| formula | system | theory | remark | ALD window lower temperature limit, 50–400 °C scan [°C] |
|---|---|---|---|---|
| Ru-on-Ru(0001) thermal ALD (Ru(C6H6)(chd) → O2 → H2) | doses: 10 Pa for 2 s then 100 Pa for 10 s then 100 Pa for 10 s, with 5 s purges, chd: 1,3-cyclohexadiene | a mean-field microkinetic model on r2SCAN+rVV10//rev-vdW-DF2 (worse than guessing on published processes) | this model missed its lab check; depends on steps whose barriers are unknown; the model has no sink for the precursor's carbon, so any that stays limits growth; near this end, growth that counts as self-limited may still rise with the dose | 300 |